Simulation summary

| formula | symmetry | case | functional | remark | result |
|---|---|---|---|---|---|
| Ta-Cr-Ir compound TaCrIr<sub>6</sub> | P4/mmm, no. 123 | - | LDA | - | volume 13.8 Å³/atom |
| strontium copper oxide Sr<sub>2</sub>CuO<sub>3</sub> | Immm, no. 71 | +3% biaxial strain parallel to (100) | r2SCAN | - | density of states within about 0.2 eV of the Fermi level 0.122 states/eV per atom; energy relative to the unstrained cell 19.91 meV/atom; mean in-plane stress, positive in tension 7.142 GPa |
| lutetium gallium aluminum nitride Lu<sub>3</sub>Ga<sub>2</sub>Al<sub>2</sub>N<sub>7</sub> | R3m, no. 160 | - | HSE06 | - | mean electron effective mass 0.34 m_e |
| lutetium bismuth selenide Lu<sub>5</sub>BiSe<sub>4</sub> | Immm, no. 71 | - | r2SCAN | - | volume 23.6 Å³/atom |
| Ru6Cu2IrCo6 | Cm | +0.8% uniaxial strain along [001] | r2SCAN | not the ground state | density of states within about 0.4 eV of the Fermi level 0.994 states/eV per atom; spin polarisation near the Fermi level -9.42 %; largest spin moment on one atom 2.059 μB; energy relative to the unstrained cell 0.858 meV/atom; uniaxial stress, positive in tension 2.748 GPa |
| hafnium tin carbide Hf<sub>3</sub>SnC<sub>4</sub> | Pm, no. 6 | - | WC | - | density of states within about 0.2 eV of the Fermi level 0.377 states/eV per atom |
| TiW<sub>3</sub>S<sub>4</sub>Se<sub>4</sub> | P3m1, no. 156 | - | r²SCAN+D3(BJ) | - | density of states within about 0.4 eV of the Fermi level 0.127 states/eV per atom; shear modulus (Hill average) 34.99 GPa; Young's modulus (Hill average) 86.38 GPa; elastic constant C11 204.1 GPa; elastic constant C12 53.01 GPa; elastic constant C13 10.17 GPa |
| molybdenum rhenium telluride MoReTe<sub>4</sub> | P2<sub>1</sub>/m, no. 11 | - | LDA | - | density of states within about 0.4 eV of the Fermi level 0.464 states/eV per atom |
| cadmium mercury telluride CdHg<sub>2</sub>Te<sub>3</sub> | P-3m1, no. 164 | - | MACE-MPA-0 (machine-learned potential) | - | lowest optical phonon at the zone centre (negative if imaginary) -39.41 cm⁻¹ |
| Cr-Fe-Ru compound CrFe<sub>2</sub>Ru | P4mm, no. 99 | - | PBEsol | not the ground state | density 9.384 g/cm³; mean distance to the nearest neighbour 2.436 Å; lattice constant a 2.857 Å; lattice constant c 5.739 Å; shortest distance from Ru to another atom 2.505 Å |
| NaGaHfTe₄ | Cm | - | SevenNet-0 (machine-learned potential) | without LO-TO splitting | highest zone-center phonon frequency 165 cm-1 |
| Sn<sub>2</sub>Cd<sub>3</sub>S<sub>3</sub>Se<sub>2</sub> | Imm2, no. 44 | - | r2SCAN | - | volume 30.1 Å³/atom |